Computed values

GGA-PBE run on trigonal Te (space group P3121), +2% (0001) biaxial strain, out-of-plane dimension fixed (remark: doubtful: the gap is so narrow that the bands may be inverted) finished: directionally averaged hole effective mass (harmonic mean) = 0.142 m0 [expt.: unstrained Te (P3121): hole mass = 0.19 m_e (density-of-states)]
r²SCAN run on β-Si3N4 (space group P63/m), -1% uniaxial strain along [1-100] finished: directionally averaged hole effective mass (harmonic mean) = 1.002 m0, energy relative to the unstrained structure = 1.105 meV per atom, tension-positive uniaxial stress = -3.378 GPa